Computed values

With RPBE, we obtain for W at the coincidence interface of Ir(111) with Si-terminated 3C-SiC(111) (one solute atom per 0.77 nm², matched at 4:3 surface cells, rotated by 30°, SiC strained by 1.9% and 1.9%) (remark: the same calculation in r2SCAN missed its lab check; an idealized interface, with no sites tried inside the SiC; the conductor would break within itself first; includes a transfer of charge that parted faces wouldn't have) a Rice-Wang change in work of separation per solute atom, solute on the SiC fracture surface (negative if embrittling) of 3.50 eV.
With RPBE, we obtain for In-doped Σ13 (431)[-111] symmetric tilt grain boundary in bcc Mo (one solute per 1.01 nm² of boundary area) (remark: only its sign in r2SCAN was checked against measurements) a change in Griffith work of interfacial separation per solute atom (Rice-Wang, negative if embrittling), solute at the energetically preferred site on either fracture surface of -1.62 eV.
Calculations on the Pd impurity at the Mo(110)/bcc-Ta(110) coincidence-site-lattice interface (one solute per 0.63 nm² of interface, lattice-matched at 9:8 surface cells with a 19.5° twist, mismatch strain of 1.1% and 1.1% taken up by Ta) with DFT (PBEsol) (remark: the same calculation in r2SCAN missed its lab check; an idealized interface, with no sites tried inside the Ta; an atom of the conductor has entered the other material) yield a Δ(2γ_int) per solute atom in the Rice-Wang model, solute on the Mo fracture surface (negative = embrittling) of -1.24 eV.
With r2SCAN meta-GGA, we obtain for In at the fcc Ir Σ5 (310)[001] symmetric tilt GB (one solute per 0.94 nm² of boundary area) (remark: only its sign was checked against measurements) a Rice-Wang change in work of separation per solute atom, solute left in its as-cleaved position (negative if embrittling) of -0.95 eV and a change in ideal work of separation per area, solute remaining where cleavage leaves it of -0.16 J/m².